DFT results

Within DFT-r2SCAN, KDyTi2O6 in Pmc21 is found to have an optical permittivity ε<sub>opt</sub> of 5.34, a lowest Γ-point optical vibrational wavenumber of 95 cm^-1, a highest zone-centre phonon wavenumber with the longitudinal-optical (LO) correction of 837 cm^-1 and a mean infrared-active phonon frequency of 150 cm^-1.
Within r²SCAN+rVV10, CsCdAuSe<sub>2</sub> (cesium cadmium gold selenide) in Cmme is found to have a net spin moment of 0.0 μB/atom.
Within r²SCAN+rVV10, Zn2AsPSe6 in R3 is found to have a m<sub>e</sub>* of 0.30 m0.
Within DFT-r2SCAN, intermetallic Sc<sub>3</sub>Zr<sub>3</sub>OsBi<sub>2</sub> in P-62m (remark: the magnetic order is undecided) is found to have a largest atomic magnetic moment of 0.15 Bohr magnetons, a saturation magnetization of 0.08 T, an absolute spin polarisation at the Fermi level of 3 % and an E(lowest non-FM order) − E(FM) of 2 meV per magnetic atom.